Computed values

| compound | case | functional | remark | biaxial strain of the α-In2Se3-type Al2Se3 layer [%] | magnitude of the electrostatic potential step across a lone α-In2Se3-type Al2Se3 layer on this lattice [V] | biaxial strain in the PtSe2 layer [%] |
|---|---|---|---|---|---|---|
| 2D heterojunction of monolayer PtSe2 and polar α-In2Se3-structured monolayer Al2Se3 | 1×1 on 1×1 cells, the polar layer strained to fit | r2SCAN+rVV10 | not checked against measurements | -1.62 | 1.996 | 0.00 |